Simulation summary

We ran PBEsol on InNaSe2 (R-3m, No. 166) (-3.6% biaxial strain in the (0001) plane) and found that its strain perpendicular to the (0001) plane is 2.600 %.